Computed values

CaLa$_2$Cu$_4$Si$_4$ (Immm, #71), neutral La vacancy defect (Vac$_{La}$), 33-site supercell, all Δμ = 0 relative to the elemental phases by r2SCAN+SOC (remark: doubtful: it includes the strain energy of another functional's geometry) -> E$_f$ 4.75 eV
V$_2$Al$_3$ (C2/m, #12), neutral Al vacancy defect (Va$_{Al}$) (12-fold site), 30-atom supercell, V-rich conditions by LDA (remark: doubtful: it includes the strain energy of another functional's geometry) -> E$_f$ 2.22 eV
SrAs (P-6m2, #187), neutral Sr vacancy defect (Vac$_{Sr}$) (site 1 of 2), 32-atom supercell, As-rich conditions by PBEsol -> E$_f$ 1.87 eV
ZrTiSnS$_6$, neutral Sn vacancy defect (Vac$_{Sn}$) in a sheet, 36-site supercell, all Δμ = 0 relative to the elemental phases by LDA (remark: doubtful: it includes the strain energy of another functional's geometry) -> E$_f$ 2.56 eV
MnNiCl$_6$ (P-31m, #162), neutral Cl interstitial (Cl$_{i}$), 24-site supercell, all Δμ = 0 relative to the elemental phases by r2SCAN+rVV10 -> E$_f$ 0.99 eV
Sc$_2$ZrGaN (P4/mmm, #123), neutral Zr vacancy defect (Vac$_{Zr}$), 30-site supercell, all Δμ = 0 relative to the elemental phases by r2SCAN -> E$_f$ 1.52 eV
VCuAl (I4mm, #107), neutral vanadium on the Al site, 27-site supercell, all Δμ = 0 relative to the elemental phases by r2SCAN -> E$_f$ 0.94 eV
Au$_{12}$AgZn$_3$ (P4/mmm, #123), neutral Au interstitial (Au$_{i}$), 32-site supercell, all Δμ = 0 relative to the elemental phases by AM05 (remark: doubtful: it includes the strain energy of another functional's geometry) -> E$_f$ 2.89 eV
MgSnZn$_2$O$_4$ (Cm, #8), neutral Zn vacancy defect (Vac$_{Zn}$) (site 1 of 2), 32-site supercell, all Δμ = 0 relative to the elemental phases by PBEsol -> E$_f$ 1.35 eV
VPt5Ni6 (Immm), neutral Pt vacancy (site 3 of 3), 36-atom cell, from the pure elements by PET-OMat-S (machine-learned potential) -> E$_f$ 2.05 eV
Ti2Hf2MoC5 (R-3m), neutral Hf vacancy, 40-atom cell, from the pure elements by HSE06 (remark: doubtful: it includes the strain energy of another functional's geometry) -> E$_f$ 8.15 eV
In3Te (R-3m), neutral C interstitial, 28-atom cell, from the pure elements by BEEF-vdW (remark: doubtful: it includes the strain energy of another functional's geometry) -> E$_f$ 3.04 eV
La3ScNi8 (Cm), neutral La vacancy (next to 1 La, 12 Ni and 3 Sc), 36-atom cell, from the pure elements by PBEsol -> E$_f$ 0.33 eV
Cs2CoS2F (P-3m1), neutral F interstitial, 24-atom cell, from the pure elements by r2SCAN -> E$_f$ -2.22 eV
CuCr$_5$Se$_8$ (I-4m2, #119), neutral Cr vacancy defect (Vac$_{Cr}$) (6-fold site), 28-site supercell, all Δμ = 0 relative to the elemental phases by r2SCAN -> E$_f$ 3.52 eV
CaAl$_2$As$_2$ (R-3m, #166), neutral As on the Al site (As$_{Al}$), 65-site supercell, all Δμ = 0 relative to the elemental phases by r2SCAN -> E$_f$ 2.07 eV
VHfNbC$_3$ (P3m1, #156), neutral vanadium vacancy defect (Va$_{V}$), 24-site supercell, all Δμ = 0 relative to the elemental phases by r2SCAN -> E$_f$ 5.90 eV
In$_4$Ga$_3$Sb$_7$ (Imm2, #44), neutral Sb vacancy defect (Vac$_{Sb}$) (site 7 of 7), 28-site supercell, all Δμ = 0 relative to the elemental phases by MACE-MPA-0 (machine-learned potential) -> E$_f$ 1.87 eV
NiAuAgIn$_2$ (P3m1, #156), neutral B in an interstitial position (B$_{i}$), 30-site supercell, all Δμ = 0 relative to the elemental phases by vdW-DF2 (remark: doubtful: it includes the strain energy of another functional's geometry) -> E$_f$ 0.98 eV
Ti$_3$Pt$_4$Si$_4$ (C2/m, #12), neutral Pt on the Ti site (Pt$_{Ti}$) (13-fold site), 33-site supercell, all Δμ = 0 relative to the elemental phases by HSE06 (remark: doubtful: it includes the strain energy of another functional's geometry) -> E$_f$ 1.67 eV
Rh$_2$Te (P31m, #157), neutral Te on the Rh site (Te$_{Rh}$) (4-fold site), 27-atom supercell, Rh-rich conditions by PBEsol (remark: doubtful: a label or description may not fit the structure that was computed) -> E$_f$ 2.10 eV
TiHfTaSe$_6$ (P3m1, #156), neutral Ta interstitial (Ta$_{i}$), 36-site supercell, all Δμ = 0 relative to the elemental phases by rVV10 -> E$_f$ -0.39 eV
ZrTi$_2$SnSe$_8$ (C2/m, #12), neutral Sn on the Ti site (Sn$_{Ti}$), 36-site supercell, all Δμ = 0 relative to the elemental phases by rVV10 -> E$_f$ 2.50 eV
Hg2Zn2S3Se (Pm), neutral Hg-on-Zn antisite (next to 2 S and 2 Se), 32-atom cell, from the pure elements by PBEsol -> E$_f$ 1.14 eV
Ga6AlAs7 (C2), neutral Al-on-Ga antisite (site 2 of 3), 56-atom cell, from the pure elements by LDA (remark: doubtful: it includes the strain energy of another functional's geometry) -> E$_f$ -0.33 eV
Ba$_2$GeTe$_5$ (Cm, #8), neutral Ba vacancy defect (Vac$_{Ba}$), 32-site supercell, all Δμ = 0 relative to the elemental phases by r2SCAN (remark: doubtful: it includes the strain energy of another functional's geometry) -> E$_f$ 4.97 eV
Ca$_2$ZnNSb (P4/mmm, #123), neutral Zn vacancy defect (Vac$_{Zn}$), 30-site supercell, all Δμ = 0 relative to the elemental phases by PBEsol -> E$_f$ 0.85 eV
YZr$_3$Al$_8$ (P3m1, #156), neutral Zr on the Al site (Zr$_{Al}$) (site 1 of 4), 36-site supercell, all Δμ = 0 relative to the elemental phases by TM (remark: doubtful: it includes the strain energy of another functional's geometry) -> E$_f$ 1.01 eV
PbCdSTe (Pmm2, #25), neutral Cd vacancy defect (Vac$_{Cd}$), 32-site supercell, all Δμ = 0 relative to the elemental phases by LDA (remark: doubtful: it includes the strain energy of another functional's geometry) -> E$_f$ 0.39 eV
TiMnFe$_4$ (F-43m, #216), neutral Ti vacancy defect (Vac$_{Ti}$), 24-site supercell, all Δμ = 0 relative to the elemental phases by TM (remark: doubtful: it includes the strain energy of another functional's geometry) -> E$_f$ 5.60 eV
YScCTe (P63mc), neutral Te vacancy, 32-atom cell, from the pure elements by r2SCAN -> E$_f$ 2.98 eV
Y2HfP3 (I4/mmm), neutral Y vacancy, 30-atom cell, from the pure elements by r2SCAN -> E$_f$ 4.94 eV